Simulation summary

With r2SCAN on HSE06 geometries, we obtain for the Li<sub>Mg</sub>–V<sub>Mg</sub> complex in magnesium oxide (MgO) (charge -1, spin 1, about C2v symmetry, nucleus: Mg with 6 O at 2.02 to 2.20 Å, 2.2 Å from the atom with the most spin, mean of 2 alike) (remark: the isotropic part lacks core polarization) an isotropic ²⁵Mg hyperfine coupling a of 2.11 MHz and an axial ²⁵Mg hyperfine coupling b (A∥ = a + 2b) of -0.43 MHz.